hexagonal LiCu₂Be₃ (P6/mmm, No. 191) by DFT (PBE) → density 4.05 g/cc, formation energy with respect to competing phases 116 meV/atom, cohesive energy 3.31 eV per atom, N(EF) 0.38 per eV per atom